DFT results

Calculations on Sc2Ga2SiO8 [C2/m] with rSCAN (remark: doubtful: it includes the strain energy of another functional's geometry) yield a ΔHf of -2.9 eV/atom.
With PBE, we obtain for Sc3LaO6 [R3] a polycrystalline shear modulus in the Voigt-Reuss-Hill approximation of 67.23 GPa, a polycrystalline Young's modulus (Hill) of 174.9 GPa, an elastic constant C11 of 270.6 GPa, an elastic constant C12 of 127.7 GPa and an elastic constant C13 of 89.20 GPa.
Calculations on monoclinic ordered Ta0.6Nb0.4C [C2/m] (biaxially strained by +1.2% in the (010) plane) with PBEsol yield a cell parameter a of 10.55 Å, a unit cell dimension b of 3.118 Å, a unit cell dimension c of 7.789 Å, a density ρ of 11.75 g/cm3, a mean NN distance of 2.222 Å and a shortest bond length from Ta to its first coordination sphere of 2.216 Å.
Calculations on TaReB [Fmmm] with PBE yield a calculated energy band gap of 0.0 eV.